| Compound | System | Method | Remark | Initial-state O 1s binding-energy shift (relative to its element's mean in the defect-free film) [eV] | Initial-state O 1s binding-energy shift (relative to the same atom without the defect) [eV] |
|---|---|---|---|---|---|
| amorphous In-Ga-Zn oxide (In:Ga:Zn = 4:2:3) | O atom (bonded to 1 In, 1 Ga and 1 Zn; to 2 In and 1 Ga without the defect; 2.48 Å from the defect) at interstitial H (charge -1; as H on metal; nearest metals In at 1.8 Å, In at 2.0 Å, Ga at 2.8 Å, Zn at 3.3 Å and Zn at 3.4 Å) | DFT (r2SCAN) | not checked against measurements; a learned potential made the glass; usually not the lowest form at this charge; includes a lasting rearrangement of the glass; without the cell's charged background, about 0.2 eV higher per unit of positive charge; with the core hole its sign may differ | -0.17 | 0.02 |
| amorphous In-Ga-Zn oxide (In:Ga:Zn = 5:1:6) | O atom (bonded to 4 Zn; 3.19 Å from the defect) at an O vacancy (charge 0; the missing O was bonded to 1 In, 1 Ga and 1 Zn; nearest metals Ga at 1.5 Å, Zn at 1.7 Å, In at 2.4 Å, Zn at 3.2 Å and In at 3.7 Å) | DFT (r2SCAN) | not checked against measurements; a learned potential made the glass; with the core hole its sign may differ | 0.21 | -0.01 |
| amorphous InGaZnO4 | O atom (bonded to 1 In, 1 Ga and 1 Zn; 3.22 Å from the defect) at interstitial H (charge +1; as a hydroxyl; nearest metals Zn at 2.4 Å, Ga at 2.5 Å, In at 2.8 Å, In at 2.9 Å and Zn at 2.9 Å) | DFT (r2SCAN) | not checked against measurements; a learned potential made the glass; includes a lasting rearrangement of the glass; without the cell's charged background, about 0.2 eV higher per unit of positive charge; with the core hole its sign may differ | 0.03 | 0.15 |
| In2O3 in the amorphous state | O atom (bonded to 4 In; 3.88 Å from the defect) at an O vacancy holding two H (charge 0; as two H on metals; the missing O was bonded to 4 In; nearest metals In at 2.1 Å, In at 2.4 Å, In at 2.7 Å, In at 2.8 Å and In at 3.5 Å) | DFT (r2SCAN) | not checked against measurements; a learned potential made the glass; includes a lasting rearrangement of the glass; with the core hole its sign may differ | 0.44 | 0.19 |
| amorphous In-Ga-Zn-O (In:Ga:Zn = 2:1:3) | O atom (of a hydroxyl; neighbours Zn at 2.01 Å (which has 4 O), Zn at 2.12 Å (4 O), In at 2.34 Å (5 O); H at 0.972 Å; 0.97 Å from the defect) at interstitial H (charge -1; as a hydroxyl; nearest metals Zn at 2.4 Å, Zn at 2.6 Å, In at 2.7 Å, In at 2.7 Å and Zn at 2.8 Å) | DFT (r2SCAN) | not checked against measurements; a learned potential made the glass; it may ionize in a larger cell; metals trap two of the electrons, and in HSE06 such forms are almost never as stable as charge +1; includes a lasting rearrangement of the glass; without the cell's charged background, about 0.2 eV higher per unit of positive charge; with the core hole its sign may differ | 0.84 | 0.94 |
| amorphous In-Ga-Zn oxide (In:Ga:Zn = 2:1:1) | O atom (bonded to 3 In and 1 Ga; 3.28 Å from the defect) at an O vacancy (charge 0; the missing O was bonded to 1 In, 1 Ga and 1 Zn; nearest metals Zn at 1.5 Å, Ga at 1.7 Å, In at 2.1 Å, Ga at 2.9 Å and Zn at 3.5 Å) | DFT (r2SCAN) | not checked against measurements; a learned potential made the glass; with the core hole its sign may differ | 0.22 | -0.01 |
| amorphous In-Ga-Zn-O (In:Ga:Zn = 3:1:2) | O atom (bonded to 1 In and 2 Ga; 2.80 Å from the defect) at interstitial H (charge -1; as H on metal; nearest metals Ga at 1.8 Å, In at 1.8 Å, Zn at 2.9 Å, In at 3.0 Å and In at 3.3 Å) | DFT (r2SCAN) | not checked against measurements; a learned potential made the glass; usually not the lowest form at this charge; without the cell's charged background, about 0.2 eV higher per unit of positive charge; with the core hole its sign may differ | -0.16 | -0.12 |
| a-InZnO (In:Zn = 1:3) | O atom (bonded to 1 In and 3 Zn; 2.51 Å from the defect) at an O vacancy holding one H (charge -1; as H on metal; the missing O was bonded to 1 In and 3 Zn; nearest metals In at 1.4 Å, Zn at 1.8 Å, Zn at 2.1 Å, Zn at 2.7 Å and Zn at 3.3 Å) | DFT (r2SCAN) | not checked against measurements; a learned potential made the glass; it may ionize in a larger cell; metals trap two of the electrons, and in HSE06 such forms are almost never as stable as charge +1; without the cell's charged background, about 0.2 eV higher per unit of positive charge; with the core hole its sign may differ | -0.18 | -0.48 |
| amorphous In-Ga-Zn oxide (In:Ga:Zn = 2:3:1) | O atom (bonded to 2 In, 1 Ga and 1 Zn; 3.72 Å from the defect) at an O vacancy holding two H (charge +2; as one H on metal and a hydroxyl; the missing O was bonded to 2 In, 1 Ga and 1 Zn; nearest metals Ga at 1.8 Å, In at 2.2 Å, Zn at 2.5 Å, In at 2.5 Å and In at 3.6 Å) | DFT (r2SCAN) | not checked against measurements; a learned potential made the glass; without the cell's charged background, about 0.2 eV higher per unit of positive charge; with the core hole its sign may differ | 0.37 | 0.03 |
| amorphous In-Ga-Zn-O (In:Ga:Zn = 4:1:1) | O atom (bonded to 4 In; 2.75 Å from the defect) at an O vacancy holding one H (charge -1; as H on metal; the missing O was bonded to 4 In; nearest metals In at 1.8 Å, In at 2.0 Å, In at 2.6 Å, In at 2.8 Å and In at 3.4 Å) | DFT (r2SCAN) | not checked against measurements; a learned potential made the glass; it may ionize in a larger cell; metals trap two of the electrons, and in HSE06 such forms are almost never as stable as charge +1; without the cell's charged background, about 0.2 eV higher per unit of positive charge; with the core hole its sign may differ | 0.53 | -0.19 |
| a-InGaO (In:Ga = 3:1) | O atom (neighbours Ga at 1.86 Å (which has 4 O), In at 2.09 Å (6 O), In at 2.15 Å (6 O); 3.41 Å from the defect) at an O vacancy (charge +2; the missing O was bonded to 3 In and 1 Ga; nearest metals In at 2.4 Å, In at 2.4 Å, In at 2.7 Å, Ga at 3.0 Å and Ga at 3.5 Å) | DFT (r2SCAN) | not checked against measurements; a learned potential made the glass; includes a lasting rearrangement of the glass; without the cell's charged background, about 0.2 eV higher per unit of positive charge; with the core hole its sign may differ | -0.09 | -0.72 |
| amorphous In-Ga-Zn-O (In:Ga:Zn = 5:1:3) | O atom (bonded to 4 In; to 3 In without the defect; 3.93 Å from the defect) at an O vacancy holding one H (charge +1; as H on metal; the missing O was bonded to 3 In and 1 Zn; nearest metals In at 2.0 Å, In at 2.2 Å, Zn at 2.2 Å, In at 2.7 Å and In at 3.5 Å) | DFT (r2SCAN) | not checked against measurements; a learned potential made the glass; without the cell's charged background, about 0.2 eV higher per unit of positive charge; with the core hole its sign may differ | 0.16 | 0.17 |
| amorphous In-Ga-Zn-O (In:Ga:Zn = 1:3:6) | O atom (bonded to 1 In, 1 Ga and 2 Zn; 3.59 Å from the defect) at an O vacancy holding two H (charge 0; as two H on metals; the missing O was bonded to 1 In, 1 Ga and 2 Zn; nearest metals Ga at 1.8 Å, Zn at 1.8 Å, Zn at 2.5 Å, In at 2.9 Å and Zn at 3.5 Å) | DFT (r2SCAN) | not checked against measurements; a learned potential made the glass; includes a lasting rearrangement of the glass; with the core hole its sign may differ | 0.09 | -0.13 |